Computed values

Compound	Case	Functional	Remark	Result
bare W(110) surface	reaction [C6H6N]* + ZrCl4 → Cl* + [C6H6N]ZrCl3* at a full inhibitor layer of aniline (bound by aniline → C6H6N* + ½ H2; 2.7 per nm²), supercell area 1.48 nm², p_gas = 10 Pa	transition-state theory on r²SCAN+rVV10	not checked against measurements; from a constrained structure, not a true saddle; the product can fall back, so it assumes a further step that takes 1 s; with estimated vibrations	log10 of the net rate per site in s⁻¹, ignoring competing reactions (150 °C) 1.7; log10 of the net rate per site in s⁻¹, ignoring competing reactions (250 °C) -1.3; log10 of the net rate per site in s⁻¹, ignoring competing reactions (350 °C) -3.3
bare Cu(111) surface	reaction Ru(dmpd)2 → Ru(dmpd)* + dmpd* (Ru(dmpd)2 = bis(2,4-dimethylpentadienyl)ruthenium), supercell area 1.48 nm², p_gas = 10 Pa	transition-state theory on optB88-vdW//r²SCAN+rVV10	r2SCAN+rVV10 missed its lab check on sticking probabilities; crowded by its periodic images; from a constrained structure, not a true saddle; the product can fall back, so it assumes a further step that takes 1 s; with estimated vibrations	log10 of the net rate per site in s⁻¹, ignoring competing reactions (150 °C) -9.1; log10 of the net rate per site in s⁻¹, ignoring competing reactions (250 °C) -7.5; log10 of the net rate per site in s⁻¹, ignoring competing reactions (350 °C) -6.8; log10 of the net rate per site in s⁻¹, ignoring competing reactions (450 °C) -7.6
bare CoSi2(111) with the surface stacking sequence Si/Co/Si	reaction Hf(NMe2)4 → C8H23HfN4* + H* (by C-H scission; Hf(NMe2)4 = tetrakis(dimethylamido)hafnium) at a full inhibitor layer of butanethiol (bound by BuSH → C4H9S* + H*; 3.6 per nm²), supercell area 1.10 nm², p_gas = 10 Pa	transition-state theory on rev-vdW-DF2//r²SCAN+rVV10	not checked against measurements; a product has no bond to the surface, and might desorb; assumes that the H is carried off; from a constrained structure, not a true saddle; with estimated vibrations	log10 of the net rate per site in s⁻¹, ignoring competing reactions (150 °C) -25.4; log10 of the net rate per site in s⁻¹, ignoring competing reactions (250 °C) -22.2; log10 of the net rate per site in s⁻¹, ignoring competing reactions (350 °C) -20.1
dehydrated amorphous SiO2 with 1.4 free OH groups per nm² and strained, exposed Si atoms	reaction HfCl4 → HfCl3* + Cl* at a full inhibitor layer of (dimethylamino)trimethylsilane (bound by SiMe3(NMe2) → SiC3H9* + C2H6N*; 0.7 per nm²), supercell area 1.45 nm², p_gas = 10 Pa	transition-state theory on ωB97M-V//r²SCAN+rVV10	not checked against measurements; one patch of a glass that a learned potential made; the product can fall back, so it assumes a further step that takes 1 s; the slab has a lower form; with estimated vibrations	log10 of the net rate per site in s⁻¹, ignoring competing reactions (150 °C) 1.1; log10 of the net rate per site in s⁻¹, ignoring competing reactions (250 °C) 0.4; log10 of the net rate per site in s⁻¹, ignoring competing reactions (350 °C) -1.3
amorphous MoO3 with 4.1 OH per nm² (a model of molybdenum's native oxide)	reaction MoCl5 → MoCl4* + Cl* at a full inhibitor layer of (dimethylamino)trimethylsilane (bound by SiMe3(NMe2) + H* → SiC3H9* + C2H7N; 2.7 per nm²), 1.46 nm² cell, gas at 10 Pa	transition-state theory on optB88-vdW//r²SCAN+rVV10	not checked against measurements; a product has no bond to the surface, and might desorb; an electron may have moved between the precursor and the surface; from a constrained structure, not a true saddle; its electronic state is in doubt; may be too low, as electrons probably enter the slab's coarsely sampled conduction band; one patch of a glass that a learned potential made; the product can fall back, so it assumes a further step that takes 1 s; with estimated vibrations	log10 of the net rate per site in s⁻¹, ignoring competing reactions (250 °C) -4.8; log10 of the net rate per site in s⁻¹, ignoring competing reactions (400 °C) -6.7; log10 of the net rate per site in s⁻¹, ignoring competing reactions (550 °C) -7.9
bare TiN(100) slab	reaction MoCl5 → MoCl4* + Cl* at a full inhibitor layer of pentanenitrile (bound by BuCN → C5H8N* + ½ H2; 2.8 per nm²), less one molecule per cell,, supercell area 1.78 nm², p_gas = 10 Pa	transition-state theory on rev-vdW-DF2//r²SCAN+rVV10	not checked against measurements; an unconfirmed saddle; its electronic state is in doubt; the product can fall back, so it assumes a further step that takes 1 s; with estimated vibrations	log10 of the net rate per site in s⁻¹, ignoring competing reactions (250 °C) 1.5; log10 of the net rate per site in s⁻¹, ignoring competing reactions (400 °C) 1.2; log10 of the net rate per site in s⁻¹, ignoring competing reactions (550 °C) 1.1
bare Mo(110) surface	reaction [O]* + MoF6 → F* + [O]MoF5* at a full inhibitor layer of acetic acid (bound by AcOH → C2H3O* + O* + ½ H2; 3.9 per nm²), supercell area 1.54 nm², p_gas = 10 Pa	transition-state theory on rev-vdW-DF2//r²SCAN+rVV10	not checked against measurements; other bonds change too; the adsorbed precursor is ionized, so this holds only at about one per cell; the product can fall back, so it assumes a further step that takes 1 s; what leaves is a radical; with estimated vibrations	log10 of the net rate per site in s⁻¹, ignoring competing reactions (250 °C) 1.2; log10 of the net rate per site in s⁻¹, ignoring competing reactions (400 °C) -1.9; log10 of the net rate per site in s⁻¹, ignoring competing reactions (550 °C) -3.7
HfO2(-111) (monoclinic, hydroxylated, terminal OH 2.3/nm², bridging OH 2.3/nm²)	reaction O-H* + Ru(dmbd)(CO)3 → O-Ru(CO)3(dmbd·H)* (Ru(dmbd)(CO)3 = tricarbonyl(2,3-dimethylbutadiene)ruthenium), supercell area 1.31 nm², p_gas = 10 Pa	transition-state theory on ωB97M-V//r²SCAN+rVV10	r2SCAN+rVV10 missed its lab check on sticking probabilities; a lower path may exist; the product can fall back, so it assumes a further step that takes 1 s; with estimated vibrations	log10 of the net rate per site in s⁻¹, ignoring competing reactions (150 °C) -12.4; log10 of the net rate per site in s⁻¹, ignoring competing reactions (250 °C) -12.1; log10 of the net rate per site in s⁻¹, ignoring competing reactions (350 °C) -12.8; log10 of the net rate per site in s⁻¹, ignoring competing reactions (450 °C) -13.2
OH-terminated amorphous Al2O3 (7.2 OH nm⁻²)	reaction O-H* + SiH2Cl2 → O-SiH2Cl* + HCl, supercell area 1.11 nm², p_gas = 10 Pa	transition-state theory on rev-vdW-DF2//r²SCAN+rVV10	this method missed its lab check on sticking probabilities; a lower path may exist; an adduct forms first, over the path's highest saddle; includes a surface proton's move; one patch of a glass that a learned potential made; other bonds change too; the saddle covers only part of the step; the slab has a lower form	log10 of the net rate per site in s⁻¹, ignoring competing reactions (150 °C) 2.1; log10 of the net rate per site in s⁻¹, ignoring competing reactions (250 °C) 1.6; log10 of the net rate per site in s⁻¹, ignoring competing reactions (350 °C) 1.3; log10 of the net rate per site in s⁻¹, ignoring competing reactions (450 °C) 1.1
bare Ru(0001) surface	reaction [C6H12BO2]* + Ru(tmm)(CO)3 → [C6H12BO2]Ru(tmm)(CO)2* + CO (Ru(tmm)(CO)3 = tricarbonyl(trimethylenemethane)ruthenium) at a full inhibitor layer of pinacolborane (bound by HBpin → BC6H12O2* + ½ H2; 2.5 per nm²), supercell area 1.57 nm², p_gas = 10 Pa	transition-state theory on r²SCAN+rVV10	not checked against measurements; a structure isn't fully relaxed; from a constrained structure, not a true saddle; the final products' energy is unknown; with estimated vibrations	log10 of the net rate per site in s⁻¹, ignoring competing reactions (150 °C) -34.3; log10 of the net rate per site in s⁻¹, ignoring competing reactions (250 °C) -28.0; log10 of the net rate per site in s⁻¹, ignoring competing reactions (350 °C) -23.7
OH-terminated wz-CoO(0001), 5.7 bridge-bonded OH per nm², a model for cobalt's native oxide	reaction O-[C3H9Si]* + Ru(EtCp)2 → O-Ru(EtCp)* + [C3H9Si]EtCp (Ru(EtCp)2 = bis(ethylcyclopentadienyl)ruthenium) at a full inhibitor layer of (dimethylamino)trimethylsilane (bound by SiMe3(NMe2) + H* → SiC3H9* + C2H7N; 2.8 per nm²), less one molecule per cell,, supercell area 1.40 nm², p_gas = 10 Pa	transition-state theory on HSE06-D3(BJ)//r²SCAN+rVV10	not checked against measurements; a higher saddle may lie on the way; from a constrained structure, not a true saddle; with estimated vibrations	log10 of the net rate per site in s⁻¹, ignoring competing reactions (150 °C) -43.8; log10 of the net rate per site in s⁻¹, ignoring competing reactions (250 °C) -35.8; log10 of the net rate per site in s⁻¹, ignoring competing reactions (350 °C) -30.3
amorphous Si3N4 surface with 4.3 NH2 nm⁻² and 4.3 NH nm⁻²	reaction N-H* + Hf(NMe2)4 → N-Hf(NMe2)3* + HNMe2 (Hf(NMe2)4 = tetrakis(dimethylamido)hafnium) at a full inhibitor layer of 1,2-ethanedithiol (bound by ethanedithiol + NH2* → C2H5S2* + NH3; 3.4 per nm²), less one molecule per cell,, supercell area 1.16 nm², p_gas = 10 Pa	transition-state theory on ωB97M-V//r²SCAN+rVV10	not checked against measurements; its edge-sharing tetrahedra may be unusually reactive; one patch of a glass that a learned potential made; the reference layer relaxed to a lower form; the slab has a lower form; with estimated vibrations	log10 of the net rate per site in s⁻¹, ignoring competing reactions (150 °C) -17.3; log10 of the net rate per site in s⁻¹, ignoring competing reactions (250 °C) -15.3; log10 of the net rate per site in s⁻¹, ignoring competing reactions (350 °C) -13.9